First-principles data

We ran rev-vdW-DF2 on the band of the O-H stretch of OH bonded to Hf and Si (one mode per cell) at the reacting site after the step O-H* + HfCl4 → O-HfCl3* + HCl on Si(100)-(2×1), with one OH and one H on each dimer, and every OH on the same side of the row (1.2 nm² cell) (remark: not checked against measurements; the product may have lower forms) and found that its per-cell infrared absorption intensity for light polarized normal to the surface is 22 km/mol. We ran rev-vdW-DF2 on the band of the umbrella of CH3 bonded to O (mixed with the antisymmetric deformation of CH3 bonded to O; 8 modes per cell) on (101) surface of α-cristobalite SiO2 with 4.9 OCH3 groups per nm² (1.6 nm² cell) (remark: not checked against measurements) and found that its per-cell infrared absorption intensity for light polarized normal to the surface is 1.1 km/mol.